{"compound": "Ta6Mo", "space_group": "I4/mmm", "system": "Nb substituting for Ta (site 2 of 3), 1 in 30", "method": "GGA-PBEsol", "energy of substitution [eV]": -0.03}
{"compound": "copper germanium selenide", "space_group": "P31m, no. 157", "system": "bismuth replacing germanium (Bi_Ge), 1 in 6", "method": "r2SCAN+SOC", "remark": "doubtful: it includes the strain energy of another functional's geometry", "energy of substitution [eV]": 0.01}
{"compound": "TaW2Mo3", "space_group": "P4/mmm, no. 123", "system": "vanadium replacing tantalum, 1 in 4", "method": "GGA-PBEsol", "energy of substitution [eV]": 0.27}
{"compound": "Be12Au", "space_group": "I4/mmm, no. 139", "system": "silver replacing gold (Ag_Au), 1 in 4", "method": "r2SCAN-L", "remark": "doubtful: it includes the strain energy of another functional's geometry", "energy of substitution [eV]": 0.31}
{"compound": "Pb5SnTe6", "space_group": "P2/m, no. 10", "system": "selenium replacing tellurium (Se_Te) (site 2 of 4), 1 in 12", "method": "GGA-PBEsol", "energy of substitution [eV]": -0.22}
{"compound": "Y6ZnGeN8", "space_group": "P-42m, no. 111", "system": "aluminum replacing germanium (Al_Ge), 1 in 4", "method": "r²SCAN", "energy of substitution [eV]": -1.15}
{"compound": "A15 triniobium germanide", "system": "lithium replacing niobium (Li_Nb), 1 in 24", "method": "GGA-PBEsol", "energy of substitution [eV]": 0.66}
{"compound": "NaAg3ZrSe4", "space_group": "P-43m, no. 215", "system": "strontium replacing sodium (Sr_Na), 1 in 4", "method": "r²SCAN", "energy of substitution [eV]": -0.30}
{"compound": "TiTaSn4", "space_group": "I4/mcm", "system": "Bi substituting for Ta, 1 in 4", "method": "r²SCAN", "energy of substitution [eV]": 1.39}
{"compound": "SbSI", "space_group": "C2/m", "system": "Br substituting for I, 1 in 12", "method": "HSE06+D3(BJ)", "remark": "doubtful: it includes the strain energy of another functional's geometry", "energy of substitution [eV]": -0.15}
{"compound": "Ge3Sn2SiN8", "space_group": "Pm", "system": "Bi substituting for Sn (site 1 of 2), 1 in 4", "method": "GGA-PBEsol", "energy of substitution [eV]": 3.12}
{"compound": "LaCO", "space_group": "C2/m, no. 12", "system": "boron replacing carbon (B_C), 1 in 8", "method": "LDA", "remark": "doubtful: it includes the strain energy of another functional's geometry", "energy of substitution [eV]": 2.28}